Computed values

In3 Rh1 (No. 136), at 8 GPa
functional: TASK
DOS within ~0.4 eV of E<sub>F</sub>: 0.218 states/eV per atom

Co5 Cr6 Fe1 (No. 71)
functional: DFT (PBEsol)
DOS within ~0.4 eV of E<sub>F</sub>: 1.115 states/eV per atom
degree of spin polarisation around E<sub>F</sub>: 57.35 %
highest spin moment of any atom: 1.525 μB

Al1 In5 N4 Sb2 (No. 156)
functional: WC
DOS within ~0.4 eV of E<sub>F</sub>: 0.248 states/eV per atom

Co5 Ni1 Se8 (No. 216)
functional: MS0
DOS within ~0.4 eV of E<sub>F</sub>: 0.601 states/eV per atom

Al7 Nb2 Ni2 Ta1 (No. 8), -1% biaxial strain in the (100) plane
functional: DFT (PBEsol)
DOS within ~0.4 eV of E<sub>F</sub>: 0.601 states/eV per atom
ΔE vs. the undeformed cell: 3.030 meV atom⁻¹
half-trace of the in-plane stress tensor (compression negative): -3.263 GPa

Cd5 Cr1 Ni2 O8 (No. 123)
functional: HSE06 hybrid DFT
DOS within ~0.4 eV of E<sub>F</sub>: 0.099 states/eV per atom
degree of spin polarisation around E<sub>F</sub>: -46.50 %
highest spin moment of any atom: 2.646 μB

Cd2 Hg1 Sn2 Te5 (No. 2), P-1 order with 44% unlike pairs
functional: HSE06 hybrid DFT
DOS within ~0.4 eV of E<sub>F</sub>: 0.202 states/eV per atom

Al1 As3 In5 N3 (No. 156)
functional: DFT (PBEsol)
DOS within ~0.4 eV of E<sub>F</sub>: 0.112 states/eV per atom

ordered WGe<sub>0.75</sub>Si<sub>1.25</sub> (No. 8), +2.4% biaxial strain in the (010) plane
functional: AM05
DOS within ~0.4 eV of E<sub>F</sub>: 0.208 states/eV per atom
ΔE vs. the undeformed cell: 26.38 meV atom⁻¹
half-trace of the in-plane stress tensor (compression negative): 11.57 GPa

Se2 Te2 Ti1 Zr1 (No. 164)
functional: OFR2
DOS within ~0.4 eV of E<sub>F</sub>: 0.412 states/eV per atom

Mo1 Te8 Ti1 W2 (No. 156), -1.6% uniaxial strain along [1-100]
functional: mBEEF
DOS within ~0.4 eV of E<sub>F</sub>: 0.266 states/eV per atom

Y5Ti3N8 (R-3m), +1.6% uniaxial strain along [1-100]
functional: DFT-LDA
DOS within ~0.4 eV of E<sub>F</sub>: 0.286 states/eV per atom

Ag8 In3 Sn1 (No. 160), on the lattice of Cu8In3Sn
functional: HSE06 hybrid DFT
DOS within ~0.4 eV of E<sub>F</sub>: 0.183 states/eV per atom

B1 Mn2 (No. 70), -1.5% biaxial strain in the (100) plane
functional: TPSS
DOS within ~0.4 eV of E<sub>F</sub>: 0.940 states/eV per atom

Fe3Pd4Si (I4/mmm)
functional: OFR2
remark: not the ground state; doubtful
DOS within ~0.4 eV of E<sub>F</sub>: 0.947 states/eV per atom

Ba2 Fe3 O8 Y1 (No. 123), -2.25% biaxial strain in the (100) plane
functional: BEEF-vdW
DOS within ~0.4 eV of E<sub>F</sub>: 0.423 states/eV per atom
degree of spin polarisation around E<sub>F</sub>: -40.72 %
highest spin moment of any atom: 3.593 μB
measured: unstrained Ba2 Fe3 O8 Y1 (P4/mmm): ordered moment 3.8 μB (for Fe, 10 K, neutron diffraction)

Ag1 Cu1 F8 Ti1 (No. 156), at 12 GPa
functional: r2SCAN meta-GGA
remark: doubtful
DOS within ~0.4 eV of E<sub>F</sub>: 0.106 states/eV per atom
highest spin moment of any atom: 0.825 μB

Ni3 Ru1 Y4 (No. 139), -1.5% biaxial strain in the (001) plane
functional: DFT (PBEsol)
DOS within ~0.4 eV of E<sub>F</sub>: 0.591 states/eV per atom
ΔE vs. the undeformed cell: 4.487 meV atom⁻¹
half-trace of the in-plane stress tensor (compression negative): -2.543 GPa

Mo3 S2 Se6 Sn1 (No. 156)
functional: DFT (PBEsol)
DOS within ~0.4 eV of E<sub>F</sub>: 0.195 states/eV per atom

Ba3CaTa4Ir4 (I4mm), +2.4% uniaxial strain along [100]
functional: DFT (PBEsol)
DOS within ~0.4 eV of E<sub>F</sub>: 0.842 states/eV per atom
ΔE vs. the undeformed cell: 5.126 meV atom⁻¹
uniaxial stress (tension positive): 2.561 GPa

C1 Si6 Ta10 (No. 162)
functional: revTPSS
DOS within ~0.4 eV of E<sub>F</sub>: 0.417 states/eV per atom

MoCo5Pt6 (Immm), at 6 GPa
functional: DFT (PBEsol)
DOS within ~0.4 eV of E<sub>F</sub>: 1.127 states/eV per atom
degree of spin polarisation around E<sub>F</sub>: -50.90 %
highest spin moment of any atom: 1.812 μB

HfCoGe (Pnma), -2.4% biaxial strain in the (001) plane
functional: DFT (PBEsol)
remark: doubtful: the average over energy may be far from the value at the Fermi level itself, and can even change the other way
DOS within ~0.4 eV of E<sub>F</sub>: 0.701 states/eV per atom

RuCoSi4 (R-3m), at 20 GPa
functional: r2SCAN meta-GGA
DOS within ~0.4 eV of E<sub>F</sub>: 0.328 states/eV per atom

NbPt4S6Se4 (P3m1), +1.6% uniaxial strain along [11-20]
functional: GFN1-xTB (tight binding)
DOS within ~0.4 eV of E<sub>F</sub>: 0.460 states/eV per atom

Cu1 Fe2 Ru9 (No. 123)
functional: DFT (PBEsol)
DOS within ~0.4 eV of E<sub>F</sub>: 1.166 states/eV per atom
degree of spin polarisation around E<sub>F</sub>: -4.66 %
highest spin moment of any atom: 0.942 μB

ZrTaMo2S8 (Pmm2), +1% biaxial strain in the (010) plane
functional: MS-PBEl
DOS within ~0.4 eV of E<sub>F</sub>: 0.493 states/eV per atom

Ca2 Lu1 P3 Pt7 (No. 119)
functional: DFT (PBEsol)
DOS within ~0.4 eV of E<sub>F</sub>: 0.311 states/eV per atom

Ba1 Pd1 Sn2 (No. 62)
functional: DFT (PBEsol)
DOS within ~0.4 eV of E<sub>F</sub>: 0.435 states/eV per atom
E − E(Cmcm): 99.30 meV atom⁻¹

Pt1 S8 Sn2 Ta1 (No. 156), on the lattice of TaSn2PtSe8
functional: HSE06 hybrid DFT
DOS within ~0.4 eV of E<sub>F</sub>: 0.157 states/eV per atom

Cr1 Zn3 (No. 139), spins alternating (100) planes
functional: r2SCAN meta-GGA
DOS within ~0.4 eV of E<sub>F</sub>: 0.472 states/eV per atom
highest spin moment of any atom: 3.560 μB
energy difference ΔE relative to the ferromagnetically initialised solution: 107.5 meV per Cr atom

Ge1 N4 O2 Sn1 Ti8 (No. 44)
functional: r2SCAN meta-GGA
DOS within ~0.4 eV of E<sub>F</sub>: 0.501 states/eV per atom